Simulation summary

* Cd-Mg-Sn compound CdMgSn [No. 129]: rVV10 electronic density of states near the Fermi level (within about 0.4 eV) 0.404 states/eV per atom, ω_max(Γ) of the simulation cell 215.8 cm^-1
* BaNiRhP2 [I-4m2]: MACE-MPA-0 (machine-learned potential) elastic tensor component C44 32.72 GPa, νH 0.285, longitudinal wave speed cL in a polycrystal 4.313 km/s, aggregate shear-wave velocity VS 2.366 km/s, θD from the mean sound velocity 291.0 K